Calculated properties

According to r2SCAN+SOC, C11H13NO3S (space group P-1, No. 2) has a r2SCAN gap with the coupling of 2.79 eV. At the r2SCAN+SOC level, Cu15Nb2V3S20 (space group P-42m) shows a r2SCAN gap with the coupling of 1.19 eV. According to r2SCAN+SOC, SrTiSi2O7 (space group C2) has a r2SCAN gap with the coupling of 3.33 eV. At the r2SCAN+SOC level, Ba1 Be1 Br4 (space group Pnna, No. 52) shows a r2SCAN gap with the coupling of 5.03 eV. According to r2SCAN+SOC, Sr5TeSe4 (space group I4/m) has a r2SCAN gap with the coupling of 2.32 eV. At the r2SCAN+SOC level, C17H12Cl2N2O2Pb (space group P-1, No. 2) shows a r2SCAN gap with the coupling of 2.64 eV. According to r2SCAN+SOC, Co1 Ge2 Rh1 V2 (space group Pm, No. 6) has a r2SCAN gap with the coupling of 0.61 eV. According to r2SCAN+SOC, As1 Cu1 O1 Se1 (space group P21, No. 4) has a r2SCAN gap with the coupling of 0.90 eV.